Calculated properties

## C$_{32}$H$_{32}$N$_{2}$O$_{3}$ (C2, #5)
r2SCAN+rVV10 results
mean atoms-in-molecules (AIM) charge on C: 0.05 e
mean atoms-in-molecules (AIM) charge on H: 0.14 e
mean atoms-in-molecules (AIM) charge on O: -1.22 e
mean atoms-in-molecules (AIM) charge on N: -1.34 e

## Y2CrS4 (Pca21)
DFT-r2SCAN results
electron density-of-states effective mass: 0.76 m0
N$_{C}$ (300 K): 1.7e+19 cm^-3
energy of the next same-spin conduction band above the lowest conduction band: 0.15 eV
hole effective mass m$_{p}$*: 2.7 m0
DOS effective mass m*$_{DOS}$ (holes): 2.8 m0
VB effective density of states at 300 K: 1.2e+20 cm^-3

## CoNi5Al6 (Cmmm)
DFT-r2SCAN results
bulk modulus K: 174 GPa

## YB$_{2}$C (Pbam, #55)
DFT-r2SCAN results
plasma frequency: 3.72 eV
Fermi velocity v$_{F}$ (rms): 5.20 ×10⁵ m/s
electrical resistivity times electron MFP: 20.2 ×10⁻¹⁶ Ω m²
ω$_{p}$,min: 3.19 eV
highest plasma frequency ω$_{p}$ in any direction: 4.41 eV
product of resistivity and electron mean free path along the most favourable axis: 14.7 ×10⁻¹⁶ Ω m²

## AgMn(IO3)4 (P-1)
r2SCAN+rVV10 results
Néel transition temperature: 2.5 K
mean-field ordering temperature: 11 K
T$_{CW}$: -9.3 K
total magnon bandwidth W$_{mag}$: 1.3 meV
maximum spin-wave velocity: 0.89 km/s
lowest magnon velocity: 0.18 km/s

## C11H11CuN3O8 (P-1)
r2SCAN+rVV10 shifted to the HSE06 gap results
RI at 589 nm (vibration direction 30° from a): 1.55
589 nm refractive index for polarization 13° off the c-axis: 1.86
principal refractive index at 589 nm (24° from b): 1.99

## Ti-Fe-Rh compound Ti$_{5}$FeRh$_{6}$ (Immm, #71)
DFT-r2SCAN results
mean atomic volume: 14.4 Å³/atom

## rubidium lithium cobalt bromide (Rb$_{3}$LiCo$_{2}$Br$_{8}$) (P$\bar{3}$m1, #164)
r2SCAN+U+rVV10 shifted to the HSE06 gap results
ordinary refractive index at 589 nm: 1.75
n$_{c}$(589 nm): 1.78

## YAgTeSe (P21)
r2SCAN+rVV10 results
modulus of rigidity (G): 25.7 GPa
E: 66.6 GPa
Poisson ratio (ν): 0.30
mass density: 6.27 g/cm3
bulk modulus of elasticity: 54.2 GPa
universal anisotropy index A^U: 0.52

## Zr-Rh-In compound ZrRh$_{2}$In$_{2}$ (P$\bar{3}$m1, #164)
DFT-r2SCAN results
closest Rh–In contact distance: 2.73 Å
closest Zr–Rh contact distance: 2.73 Å

## Cr-Ru-Pt compound Cr$_{4}$RuPt (F$\bar{4}$3m, #216)
DFT-r2SCAN results
mean atomic volume: 12.3 Å³/atom

## palladium tin phosphide (PdSnP) (P2$_{1}$/c, #14)
DFT-r2SCAN results
mean atoms-in-molecules (AIM) charge on Pd: -0.40 e
mean atoms-in-molecules (AIM) charge on Sn: 0.75 e
mean atoms-in-molecules (AIM) charge on P: -0.35 e

## Ti$_{2}$ON$_{2}$ (P1, #1)
DFT-r2SCAN results
formation energy from the elements: -2.13 eV atom⁻¹

## K2La2PaS6 (C2/m)
r2SCAN+rVV10 results
magnetic polarization J: 0.035 T

## ZnCm$_{6}$Si$_{2}$S$_{14}$ (P3, #143)
DFT-r2SCAN results
n(Zn 3d) per atom summed over filled states: 10
centroid of the occupied Zn 3d PDOS (E$_{VBM}$ = 0): -6.12 eV
number of electrons in occupied 6d states per curium atom: 1.8
number of electrons in occupied 5f states per curium atom: 7.1
centre of the filled Cm 5f band with respect to the valence band maximum: -2.37 eV
n(Si 3p) per atom summed over filled states: 2.2

## lead protactinium chloride (PbPaCl$_{6}$) (P$\bar{3}$1c, #163)
r2SCAN+rVV10 results
hull distance: 40 meV per atom
cohesive energy (E$_{coh}$): 4.17 eV atom⁻¹
mass density: 4.47 g/cm3
ΔH$_{f}$ (incl. SOC): -1.902 eV atom⁻¹

## Nb-V-Cr compound NbV$_{4}$Cr$_{5}$ (P4/mmm, #123)
DFT-r2SCAN results
plasma frequency: 4.81 eV
Fermi velocity v$_{F}$ (rms): 3.48 ×10⁵ m/s
electrical resistivity times electron MFP: 8.03 ×10⁻¹⁶ Ω m²
ω$_{p}$,min: 2.66 eV
highest plasma frequency ω$_{p}$ in any direction: 5.58 eV
product of resistivity and electron mean free path along the most favourable axis: 5.92 ×10⁻¹⁶ Ω m²

## Sc-Hf-Zr compound Sc$_{2}$Hf$_{2}$Zr (R$\bar{3}$m, #166)
DFT-r2SCAN results
Im ε$_{inter}$ at ħω = 0.5 eV: 80
Im ε$_{inter}$ at ħω = 0.75 eV: 50
Im ε$_{inter}$ at ħω = 1 eV: 39
Im ε$_{inter}$ at ħω = 1.25 eV: 32
Im ε$_{inter}$ at ħω = 1.5 eV: 22
Im ε$_{inter}$ at ħω = 2 eV: 15

## Ba-Zn-Sn compound BaZnSn (P$\bar{6}$m2, #187)
DFT-r2SCAN results
mean atoms-in-molecules (AIM) charge on Ba: 1.27 e
mean atoms-in-molecules (AIM) charge on Zn: -0.26 e
mean atoms-in-molecules (AIM) charge on Sn: -1.02 e

## sodium zirconium selenide (Na$_{2}$ZrSe$_{3}$) (C2/m, #12)
DFT-r2SCAN results
EFG tensor eigenvalue V$_{zz}$ for Zr: -0.89 ×10²¹ V/m²
electric field gradient asymmetry η at the zirconium nucleus: 0.22
magnitude of the Zr quadrupole coupling constant: 3.77 MHz
highest Zr NQR frequency: 1.12 MHz

## KV$_{4}$(P$_{4}$O$_{13}$)(PO$_{4}$)(P$_{2}$O$_{7}$) (P$\bar{1}$, #2)
DFT-HSE06 results
largest unsigned sphere-projected magnetic moment among vanadium sites: 1.54 Bohr magnetons

## barium calcium gallium germanide (BaCa$_{2}$Ga$_{2}$Ge$_{2}$) (Immm, #71)
DFT-r2SCAN results
small-sphere absorption in water over the 400–700 nm range: 12 μm²/μm³
small-sphere absorption in water over the 700–1350 nm range: 4.9 μm²/μm³

## LaMn5Si3 (Cmcm)
DFT-r2SCAN results
formation energy from the elements: -0.41 eV atom⁻¹

## MgRuSn (Imma)
DFT-r2SCAN results
mean atoms-in-molecules (AIM) charge on Mg: 1.55 e
mean atoms-in-molecules (AIM) charge on Ru: -1.47 e
mean atoms-in-molecules (AIM) charge on Sn: -0.08 e